Calculated properties

The (100) surface of Mn2Fe in C2/m (4.3 Å film) was studied in MEAM (force field), where its surface energy equals 1.7 J/m^2.

Within WC, the (100) surface of Sc4AsS3 in I4/mmm (10.4 Å film) (remark: doubtful: it includes the strain energy of another functional's geometry) is found to have a surface energy of 0.7 J/m^2.